Calculated properties

[hybrid DFT (HSE06)] cubic Ni-Cu compound Ni7Cu (Fm-3m), on the lattice of Pd7Cu: spin polarisation near the Fermi level = -0.16 %, largest spin moment on one atom = 0.894 μB
[r2SCAN+rVV10] TiV2CN2 (P3m1), on the lattice of TiW2CN2: spin polarisation near the Fermi level = -60.73 %, largest spin moment on one atom = 0.676 μB
[HISS] cubic Mn-Pd-Ni compound MnPdNi4 (F-43m) (remark: doubtful): spin polarisation near the Fermi level = -46.91 %
[DFT (PBEsol)] tetragonal Pb2Fe2OS2F2 (I4/mmm), at 4 GPa (remark: doubtful: two programs disagree under PBEsol): spin polarisation near the Fermi level = -9.71 %
[DFT (PBEsol)] rhombohedral palladium ruthenium fluoride (PdRuF6) (R-3), +0.5% biaxial strain in the (0001) plane (remark: doubtful: a missing or small moment may come from starting with too little spin, or none): spin polarisation near the Fermi level = 14.91 %
[hybrid DFT (HSE06)] L12 Pt3Ni (Pm-3m), +2.25% shear strain between [110] and [001] (remark: doubtful): spin polarisation near the Fermi level = 7.57 %
[DFT (PBEsol)] Co4SiGe (P4/mmm) (remark: doubtful): spin polarisation near the Fermi level = -20.45 %, largest spin moment on one atom = 0.215 μB
[HSE12s] cubic Ti-Cu compound Ti3Cu (Fm-3m), on the lattice of Ti3Ir: spin polarisation near the Fermi level = -3.93 %, largest spin moment on one atom = 1.728 μB
[DFT (r2SCAN)] cubic rubidium palladium copper fluoride (Rb2PdCuF6) (Fm-3m): spin polarisation near the Fermi level = 99.89 %, largest spin moment on one atom = 1.288 μB
[optB86b-vdW] hexagonal vanadium iron antimonide (VFeSb) (P6_3/mmc), -1.5% uniaxial strain along [1-100] (remark: doubtful): spin polarisation near the Fermi level = 9.50 %, largest spin moment on one atom = 0.248 μB
[MGGAC] Ni2Ta4S7O5 (Amm2) (remark: doubtful): spin polarisation near the Fermi level = 32.73 %
[hybrid DFT (HSE06)] Dy4Pt4BiSb3 (P-43m): spin polarisation near the Fermi level = -90.69 %, largest spin moment on one atom = 5.159 μB
[DFT (PBEsol)] tetragonal Ti-Co-Pt compound TiCo2Pt (P4/mmm) (remark: doubtful: the run may have ended in a false, metastable or unconverged electronic or spin state): spin polarisation near the Fermi level = -38.23 %, largest spin moment on one atom = 0.890 μB
[TASK] cubic Sc-Co-Au compound ScCo4Au (F-43m): spin polarisation near the Fermi level = -67.04 %, largest spin moment on one atom = 1.846 μB
[DFT (PBEsol)] tetragonal YFe2SiGe (I4mm) (remark: doubtful): spin polarisation near the Fermi level = -5.51 %, largest spin moment on one atom = 0.079 μB
[DFT (r2SCAN)] orthorhombic Y2Mn2CoCuGe4 (C222) (remark: doubtful): spin polarisation near the Fermi level = -2.31 %
[DFT (r2SCAN)] monoclinic Ag-Pd-Ni compound Ag3PdNi (P2/m), at 4 GPa (remark: doubtful): spin polarisation near the Fermi level = -44.85 %, largest spin moment on one atom = 0.744 μB
[SCAN] cubic Mn-Co-Sn compound Mn2CoSn (F-43m), -1% biaxial strain in the (111) plane (remark: doubtful: the run may have ended in a false, metastable or unconverged electronic or spin state): spin polarisation near the Fermi level = -8.18 %, largest spin moment on one atom = 3.798 μB
[HSEsol] Eu2Fe4AsP3 (Amm2): spin polarisation near the Fermi level = 16.03 %, largest spin moment on one atom = 6.918 μB
[r2SCAN+rVV10] MgFeF6 (R-3): spin polarisation near the Fermi level = 100 %, largest spin moment on one atom = 3.388 μB
[DFT (r2SCAN)] LiBa2TiO6 (Fm-3m), on the lattice of LiBa2RuO6: spin polarisation near the Fermi level = -100 %
[hybrid DFT (HSE06)] trigonal gold chromium oxide (Au2CrO2) (P-3m1): spin polarisation near the Fermi level = 76.48 %, largest spin moment on one atom = 2.582 μB
[WC] Pt6AuMn (Fm-3m) (remark: not the ground state): spin polarisation near the Fermi level = -7.38 %, largest spin moment on one atom = 3.779 μB
[DFT (PBEsol)] Co4Pt2Ni2Al3Si (Fmm2) (remark: doubtful): spin polarisation near the Fermi level = -29.93 %
[DFT-LDA] hexagonal titanium cobalt germanide (TiCoGe) (P-62m), +3.6% biaxial strain in the (0001) plane: spin polarisation near the Fermi level = -0.35 %, largest spin moment on one atom = 0.499 μB, energy relative to the unstrained cell = 18.23 meV/atom, mean in-plane stress, positive in tension = 6.102 GPa
[TPSS] Sc4HfTiIn6 (I4/mmm): spin polarisation near the Fermi level = 19.20 %, largest spin moment on one atom = 0.328 μB
[DFT (r2SCAN)] monoclinic Ag-Ni compound Ag4Ni (C2/m) (remark: doubtful): spin polarisation near the Fermi level = -46.86 %, highest zone-centre vibration of the computed cell = 223.0 cm⁻¹, largest spin moment on one atom = 0.573 μB
[r2SCAN+D3(BJ)] trigonal TaMoS3Te (P3m1), -1% biaxial strain in the (0001) plane: spin polarisation near the Fermi level = -52.45 %, largest spin moment on one atom = 0.360 μB, energy relative to the unstrained cell = 2.533 meV/atom, mean in-plane stress, positive in tension = -1.904 GPa
[DFT (r2SCAN)] orthorhombic Sc-Ti-Co compound ScTiCo2 (Cmmm) (remark: doubtful): spin polarisation near the Fermi level = 58.31 %, largest spin moment on one atom = 1.243 μB
[rSCAN] ZnZrIrNi (F-43m), on the lattice of MgZrIrNi (remark: doubtful): spin polarisation near the Fermi level = -15.79 %, largest spin moment on one atom = 0.235 μB
[r2SCAN+rVV10] HfNi5 (F-43m): spin polarisation near the Fermi level = -50.37 %, largest spin moment on one atom = 0.601 μB
[DFT (r2SCAN)] orthorhombic Y-Ti-In compound Y2TiIn2 (Immm): spin polarisation near the Fermi level = 40.97 %, Drude plasma energy (mean over directions) = 2.418 eV, resistivity times mean free path, ρλ (mean over directions) = 32.90 10⁻¹⁶ Ω m²